| Crystal | Symmetry | Case | Method | Remark | Result |
|---|---|---|---|---|---|
| Cr$_{5}$KS$_{8}$ | C2/m | (9 1 $\bar{1}$) surface, Cr5KS8-terminated, with Cr5KS8 beneath, from the bulk band edges | r2SCAN | - | EA 4.02 eV |
| Al$_{2}$CoSi$_{2}$ | C2/m | (0 1 0) surface, Al2CoSi2-terminated, with Al2CoSi2 beneath | r2SCAN | - | electron work function 4.77 eV |
| AgC$_{2}$N$_{3}$ | P3$_{1}$21 | (10$\bar{1}$0) surface, N-terminated, with C, half a plane of C$_{2}$N$_{2}$, N, Ag and N beneath, from the bulk band edges | r²SCAN+rVV10 | - | VBM depth below vacuum 6.76 eV |
| SiY | P2$_{1}$/m | (1 0 0) surface, terminated by half a plane of Si, with Y, SiY, Y, Si, Si, Y, half a plane of Si and Y2Si beneath | r2SCAN | - | mean tensile surface stress (τ$_{11}$ + τ$_{22}$)/2 0.8 N/m |
| 2H-AlCuO$_{2}$ | P6$_{3}$/mmc | Al$_{\mathrm{i}}$, at the defect's most favorable μ limit | r²SCAN with HSE06 band edges | - | ΔE$_{f}$(q = +3) with the Fermi energy at the VBM 4.33 eV; ΔE$_{f}$(q = +2) with the Fermi energy at the VBM 5.61 eV; ΔE$_{f}$(q = +1) with the Fermi energy at the VBM 7.36 eV; ΔE$_{f}$(q = 0) with the Fermi energy at the VBM 10.00 eV; ΔE$_{f}$(q = -1) with the Fermi energy at the VBM 13.09 eV; ΔE$_{f}$(q = -2) with the Fermi energy at the VBM 16.77 eV |
| monoclinic Ga$_{2}$O$_{3}$ | - | Zn$_{\mathrm{Ga}}$-C$_{\mathrm{O}}$ associate | HSE06 | the host may rearrange around C_O–Zn_Ga(+5); C_O–Zn_Ga(+5) may not be converged; C_O(+5) may not be converged | pair binding energy (Fermi level at the host's own trapped hole's level, energy released on pairing) 3.83 eV |
| RuTa$_{2}$ | I4/mmm | (1 0 1) surface, terminated by half a plane of Ru, with Ta beneath | r2SCAN | - | electron work function 4.05 eV |
| Zr4NbC4 | I4/m | (110) surface, ending in half a plane of Nb over ZrC | r2SCAN | - | outward shift δz of outer Nb atoms with respect to mid-slab -0.28 angstrom |
| Ag$_{6}$O$_{20}$Te$_{4}$W$_{3}$ | C2/c | V$_{\mathrm{Ag}}$, 8f site at (0.18, 0.18, 0.98) | r²SCAN with HSE06 band edges | further charges may be stable | ZPL of the conduction-band-to-defect transition (initial charge state 0) 3.00 eV; d$_{FC}$ (electron capture, initial charge state 0) 0.73 eV; average phonon energy ⟨ħω⟩ for electron trapping at a defect of charge 0 57 meV; classical electron capture barrier ΔE$_{b}$ (initial charge 0) 1.76 eV; free-to-bound emission peak (radiative electron capture, initial q = 0) 2.27 eV; free-to-bound emission linewidth at 300 K (electron capture in charge state 0) 0.54 eV |
| C$_{2}$Ca | I4/mmm | Si$_{\mathrm{C}}$, at the defect's most favorable μ limit | r²SCAN with HSE06 band edges | further charges may be stable | ΔE$_{f}$(q = +4) with the Fermi energy at the VBM -5.69 eV; ΔE$_{f}$(q = +2) with the Fermi energy at the VBM -2.06 eV |
| AgMoO$_{6}$P | P2$_{1}$/c | Sr$_{\mathrm{Ag}}$, Wyckoff 4e, fractional coordinates (0.08, 0.21, 0.13), defect formation energy minimized over allowed chemical potentials | r²SCAN with HSE06 band edges | further charges may be stable | ΔE$_{f}$(q = +1) with the Fermi energy at the VBM -1.79 eV; ΔE$_{f}$(q = 0) with the Fermi energy at the VBM 0.64 eV |
| Al$_{2}$Fe$_{3}$Si$_{3}$ | P$\bar{1}$ | In$_{\mathrm{Si}}$, 2i position, fractional coordinates 0.46, 0.59, 0.65 | r²SCAN with HSE06 band edges | further charges may be stable | emission FWHM at 300 K for hole capture in charge state -2 0.20 eV |